First-principles data

Within r2SCAN, As4 B1 Ga1 K6 (space group #5) is found to have a formation enthalpy of -0.52 eV/atom. Mg1 S6 Zn5 (space group #21) (-1% strain applied along the [001] axis) was studied in AM05, where its conduction-band effective mass equals 0.18 m_e.